Simulation summary

PBEsol on r2SCAN geometries gives Ge on Cu's site at the top of the slip by 1/6[11-2] on (111) in Cu (space group Fm-3m) (remark: not checked against measurements) an E_seg at the site nearest the fault plane, negative for binding of -0.094 eV.

HSE06 on r2SCAN geometries predicts that substitutional Ga solute on the In site at the (0001) deformation fault (I2) in InN (space group P6₃mc) (in the q = 0 charge state) (remark: not checked against measurements) has an E_seg at the site nearest the fault plane, negative for binding of 0.024 eV and a minimum segregation energy among sites near the fault, negative if attractive of -0.001 eV.

RPBE on r2SCAN geometries predicts that Mo on Ag's site at the top of the slip by 1/6[11-2] on (111) in Ag (space group Fm-3m) (remark: not checked against measurements) has an E_seg at the site nearest the fault plane, negative for binding of 0.034 eV and a minimum segregation energy among sites near the fault, negative if attractive of 0.000 eV.

RPBE on r2SCAN geometries gives interstitial O at the intrinsic stacking fault on (111) in Ir (space group Fm-3m) (remark: not checked against measurements) an E_seg at the most favorable fault site, negative for attraction to the fault of -0.051 eV.

PBEsol on r2SCAN geometries predicts that Co replacing Rh at the peak of the γ-surface path for a 1/6[112̄] displacement on (111) in Rh (space group Fm3̄m) (remark: not checked against measurements) has an E_seg at the site nearest the fault plane, negative for binding of -0.025 eV.

HSE06 on r2SCAN geometries (VASP) predicts that B_Al at the (111) intrinsic stacking fault in AlSb (space group F4̄3m) (in the q = 0 charge state) (remark: not checked against measurements) has an E_seg at the site nearest the fault plane, negative for binding of 0.027 eV and a minimum segregation energy among sites near the fault, negative if attractive of -0.007 eV.

r2SCAN predicts that silver on a ruthenium site at a coherent twin boundary (CTB) on (101̄2) in Ru (space group P6₃/mmc) (remark: not checked against measurements; the reference site may not be converged) has an E_seg at the tighter in-plane site of the fault, negative for binding of 0.119 eV and a minimum segregation energy among sites near the fault, negative if attractive of -0.525 eV.

RPBE on rescaled rev-vdW-DF2 geometries predicts that Ru in place of one Co atom 3.0 Å below the Co/Si-terminated CoSi(100) surface (remark: the same calculation in rev-vdW-DF2 missed its lab check on pure metals) has an E_seg (vs. equivalent site 4.3 Å deep, negative when this site is preferred) of -0.09 eV.

PBEsol on rescaled r2SCAN geometries (VASP) gives Sb on Ga's site at the antiphase boundary on (110) in GaAs (space group F-43m) (after sliding sideways from the ideal structure, charge 0) (remark: not checked against measurements; the reference site may not be converged) an E_seg at the site nearest the fault plane, negative for binding of -0.480 eV.

r2SCAN (VASP) gives ruthenium on an aluminum site at a coherent twin boundary (CTB) on (111) in Al (space group Fm3̄m) (remark: not checked against measurements; the reference site may not be converged) an E_seg at the site nearest the fault plane, negative for binding of 0.011 eV and a minimum segregation energy among sites near the fault, negative if attractive of -0.013 eV.

RPBE on r2SCAN geometries predicts that Ti on Ru's site at the antiphase boundary on (112) in RuAl (space group Pm-3m) (with a shift of 1/2[11-1], after sliding sideways from the ideal structure) (remark: not checked against measurements) has an E_seg at the site nearest the fault plane, negative for binding of -1.009 eV.

PBEsol on r2SCAN geometries gives Hf on W's site at the top of the slip by 1/2[1-11] on (110) in W (space group Im-3m) (remark: not checked against measurements) an E_seg at the site nearest the fault plane, negative for binding of -0.173 eV.